Computed values

Task: estimate the PBEsol result for C4 Ge2 Hf3 Sn3 [Pmm2].
Answer: formation energy 0.23 eV/atom

Q: What does PBEsol give for PtZn2Si [P63/mmc]?
A: The formation energy is -0.34 eV/atom.

Task: estimate the r²SCAN result for Ag2Ni5 [I4/mmm].
Answer: formation energy 0.15 eV/atom

Q: What does PBEsol give for Cd1 Mg1 S2 Se2 Zn2 [Cm]?
A: The formation energy is -0.83 eV/atom.

Q: What does PBEsol give for Ba2 Ni3 O2 Sb2 [I4/mmm]?
A: The formation energy is -1.10 eV/atom.

Q: What does HSE06 give for Si1 Ti1 V1 [P4/nmm] (remark: doubtful: it includes the strain energy of another functional's geometry)?
A: The formation energy is -0.79 eV/atom.

Q: What does SOGGA give for Pd8CoCuIn6 [I4/mmm] (remark: doubtful: it includes the strain energy of another functional's geometry)?
A: The formation energy is -0.39 eV/atom.

Task: estimate the HSE06 result for Al5 Co2 Cu1 Ni1 Ru1 [Amm2].
Answer: formation energy -0.55 eV/atom

Q: What does LDA give for Hf2 Mo1 Se3 Te3 [P3m1] (remark: doubtful: it includes the strain energy of another functional's geometry)?
A: The formation energy is -0.80 eV/atom.

Q: What does r²SCAN give for Ge6 S2 Se5 Sn1 [C2/m] (remark: doubtful: it includes the strain energy of another functional's geometry)?
A: The formation energy is -0.16 eV/atom.

Q: What does optB86b-vdW give for Mg3 Pd4 Sn2 [P-3m1] (remark: doubtful: it includes the strain energy of another functional's geometry)?
A: The formation energy is -0.62 eV/atom.

Task: estimate the HSE06 result for F3 Ge3 O4 P1 [R3] (remark: doubtful: it includes the strain energy of another functional's geometry).
Answer: formation energy -1.95 eV/atom

Q: What does PBEsol give for Be1 Cd1 O4 Sn1 [I-4]?
A: The formation energy is -1.74 eV/atom.

Q: What does HSE06 give for Fe5 Si1 Zn2 [Cmmm] (remark: not the ground state; doubtful: it includes the strain energy of another functional's geometry)?
A: The formation energy is 0.04 eV/atom.

Q: What does PBEsol give for Bi2 K1 O1 P2 Rb1 [I4mm]?
A: The formation energy is -0.40 eV/atom.

Task: estimate the rev-vdW-DF2 result for As2 S1 Te2 [R-3m].
Answer: formation energy -0.10 eV/atom

Q: What does PET-OMat-S (machine-learned potential) give for Ge4 Nb3 Ta1 Y2 [C222]?
A: The formation energy is -0.59 eV/atom.

Q: What does r²SCAN give for Mg2 O3 Ta1 [P-3m1]?
A: The formation energy is -2.54 eV/atom.

Q: What does mBEEF give for Nb4 Zn3 [P6/mmm]?
A: The formation energy is -0.12 eV/atom.

Q: What does PBEsol give for Sn1 Ta2 W3 [Cmmm]?
A: The formation energy is 0.12 eV/atom.

Q: What does LDA give for Al1 Ga4 Ir1 [I4/mcm] (remark: doubtful: it includes the strain energy of another functional's geometry)?
A: The formation energy is -0.34 eV/atom.

Task: estimate the mBEEF result for Ba₂FeTaO₆ (barium iron tantalate) [P4/mmm] (P4/mmm-type order, 67% pairs of dissimilar atoms) (remark: not the ground state; doubtful: it includes the strain energy of another functional's geometry).
Answer: formation energy -2.85 eV/atom

Q: What does PBEsol give for Ruddlesden–Popper Sr₄V₃O₁₀ (remark: not the ground state; doubtful)?
A: The formation energy is -2.90 eV/atom.

Q: What does SCAN+rVV10 give for Cd3 Hg2 Se5 [R3m] (remark: doubtful: it includes the strain energy of another functional's geometry)?
A: The formation energy is -0.47 eV/atom.